Calculated properties

the aqueous equilibrium [Cu(H2O)4]⁺ + C3H5NO2S²⁻ ⇌ [Cu(C3H5NO2S)(H2O)]⁻ + 3 H2O (ligand, in any protonation state: L-cysteinate) was studied in PBE0-D3(BJ)/SMD//B3LYP-D4 with 12 explicit outer waters (remark: the same calculation in ωB97M-V/SMD missed its lab check; the method's mean absolute error on like measurements is 2.2 log units), where its log10 of the association constant at 25 °C equals 13.9.
One He atom in a-SiO2 with a low mass density (at the minimum-energy site of one simulation cell, centre 3.09 Å from the closest atom of the guest-free glass, closest contact He···O = 3.10 Å) was studied in rev-vdW-DF2 on r2SCAN+rVV10 geometries (remark: not checked against measurements; the glass is a bond-switching model), where its solution energy (relative to the free gas, negative if bound) equals -0.04 eV.